PBEsol ΔSCF on r2SCAN geometries gives Se on O's site in monoclinic HfO2 [P21/c] (charge +2, on the O site with 3 Hf at 2.04 to 2.14 Å, atom: Hf with 6 O at 2.03 to 2.22 Å and 1 Se at 2.63 Å, 2.3 Å from the defect) (remark: such values missed their lab check, which had only other elements; the frozen core may make Hf's shifts 10 to 20% too large) a core-level Hf 4f binding-energy shift (relative to the perfect crystal) of 0.33 eV.

r2SCAN ΔSCF on HSE06 geometries gives a Hf atom (bonded to 6 O at 2.02 to 2.22 Å; 2.4 Å from the defect's centre; 1.5 Å into the monoclinic HfO2 from the interface) at an O vacancy (charge -1; spin moment 1 μB; 0.2 Å into the monoclinic HfO2 from the interface) in a stack of m-phase HfO$_{2}$(001) on an amorphous SiO$_{2}$ layer (remark: atoms' shifts narrowly missed their lab check; one small model of the interface; the mean of any spin-split line; the frozen core made Hf's shifts 21% too large in test molecules) a core-level Hf 4f binding-energy shift (relative to the mean line inside the monoclinic HfO2 without the defect) of -1.14 eV.